Crystal	Symmetry	System	Theory	Remark	Specific surface energy [J m⁻²]
AgAl	P21/m	(001) facet, film thickness 6.6 Å	HSEsol	doubtful: it includes the strain energy of another functional's geometry	0.96
ordered MgS0.5Se0.5	Pmmn	(100) facet, film thickness 5.6 Å	TPSS	doubtful: it includes the strain energy of another functional's geometry	1.01
VMo8	I4/mmm	(110) facet, film thickness 13.2 Å	HSE06	doubtful: it includes the strain energy of another functional's geometry	3.18
Hf3Si2	P4/mbm	(100) surface, 17.4 Å film	HSE06	doubtful: it includes the strain energy of another functional's geometry	2.50
RbKPtTe2	Imm2	(100) facet, film thickness 8.0 Å	PBEsol	-	0.72
YAgCuIn	F-43m	(110) facet, film thickness 7.1 Å	LDA	doubtful: it includes the strain energy of another functional's geometry	1.36
Mg2Ag3In	P-3m1	(11-20) surface, 7.0 Å film	r²SCAN	-	0.83
TiNiCu2	P4/nmm	(101) surface, 8.8 Å film	EAM (force field)	-	1.75
Cu2InAlSe4	I-42m	(100) surface, 14.2 Å film	PBEsol	-	0.71
FrCuF3	I4/mcm	(100) facet, film thickness 6.6 Å	r²SCAN	-	0.24
PdIn2	Fm-3m	(111) facet, film thickness 14.7 Å	r²SCAN+D3(BJ)	-	1.05
BaIn2Te4	P4/nbm	(100) facet, film thickness 12.7 Å	r²SCAN+D3(BJ)-ATM	-	0.30